PBEsol run on MnCO3 (P2/c), (001)-oriented surface, 11.6 Å slab (remark: not the ground state) finished: magnetization M = 1.00 Bohr magnetons per atom
r2SCAN run on TiPd2Sb (P4/mmm), arsenic substitutional on antimony, 1 of 8 replaced finished: substitution energy = -0.05 eV
HSE06 run on ordered Hf0.75Zr0.25C (P4/mmm), scandium substitutional on hafnium (site 1 of 2), 1 of 12 replaced finished: substitution energy = 1.28 eV
PET-MAD-S 1.6 (machine-learned potential) run on GeSeTe (I212121) finished: V/N = 31.6 Å³ per atom
HSE06 run on K2FeGeTe4 (I-42m), antimony substitutional on iron, 1 of 4 replaced (remark: doubtful) finished: calculated maximum gap around the Fermi energy = 0.970 eV
PBEsol run on CdSnBi2 (I-42d), (110)-oriented surface, 7.1 Å slab finished: calculated band gap = 0.00 eV
HSE06 run on ScW (P4/nmm), (001)-oriented surface, 7.5 Å slab finished: calculated band gap = 0.00 eV
LDA run on famatinite (Cu3SbS4), indium substitutional on antimony, 1 of 4 replaced finished: average DOS within approximately ±0.4 eV of the Fermi level = 0.406 states/eV per atom